Simulation summary

Crystal; Symmetry; Theory; Result
Sc2ZnAl3; P63/mmc; r²SCAN; volume 18 Å³ per atom
TlSrPbTaO6; No. 146; r²SCAN; clamped-ion permittivity ε_∞ computed with the r2SCAN functional 5.31